Formula & Space group & Functional & Result \\
\hline
Al3N2P & P3m1 & vdW-DF3-opt2 & DOS near EF (about ±0.4 eV) 0.057 states/eV per atom \\
B5N3P2 & Cm & r2SCAN & DOS near EF (about ±0.4 eV) 0.128 states/eV per atom \\
RuCu2 & Cmcm & LDA & DOS near EF (about ±0.4 eV) 0.987 states/eV per atom \\
Ni2SnSb & P-6m2 & TM & DOS near EF (about ±0.4 eV) 0.454 states/eV per atom \\
GeAs2 & Pa-3 & rSCAN & DOS near EF (about ±0.4 eV) 0.341 states/eV per atom \\
CaAlSnGe2 & Cm & LDA & DOS near EF (about ±0.4 eV) 0.240 states/eV per atom \\
Ta2SnVS8 & Pmm2 & LDA & DOS near EF (about ±0.4 eV) 0.523 states/eV per atom; spin polarization near the Fermi level -6.16 %; largest local spin magnetic moment μ_spin 0.766 μB \\
Sn2SiGeSe6 & R3 & vdW-DF3-opt1 & DOS near EF (about ±0.4 eV) 0.423 states/eV per atom; SnGeSe3–SnSiSe3 mixing energy (R-3 endmembers as reference) 7.842 meV per atom \\